{"compound": "the (111) surface of monoclinic (P21/c) HfO2", "system": "with water at a chemical potential of -1.0 eV from a free molecule's energy at 0 K, lowest termination found", "method": "r2SCAN+rVV10", "remark": "not checked against measurements", "water coverage [H2O per nm²]": 6.2}